DFT results

Crystal; Case; Functional; Hirshfeld charge q(Ru) [e]; Hirshfeld atomic charge of each H [e]; Least positive Hirshfeld charge on one trifluorophosphine ligand [e]; Most positive Hirshfeld charge on one trifluorophosphine ligand [e]; Ru Hirshfeld spin population; Hirshfeld spin population on each H atom
gaseous RuH2(PF3)4⁺; doublet, cation of: dihydridotetrakis(trifluorophosphine)ruthenium; ωB97X-D3(BJ); 0.09; -0.02; 0.23; 0.25; 0.58; 0.00